DFT results

We ran the study of a defect (r2SCAN, against HSE06's band edges) on N at an interstitial site in β-FeP4 and found that its ΔE_f of the defect at midgap under optimal growth conditions for its formation is 3.26 eV and its ΔE_f of the interstitial (E_F at mid-gap, μ of the pure element) is 2.23 eV. We ran the study of a defect (r2SCAN, against HSE06's band edges, with one trapped carrier's self-interaction removed) on a substitutional Na impurity at the Ca site in calcium titanium oxide CaTi2O5 [Pmmn] and found that its ΔE_f of the defect at midgap under optimal growth conditions for its formation is 0.77 eV and its defect formation energy at mid-gap on the lowest-energy site under the most favorable growth conditions is 0.77 eV.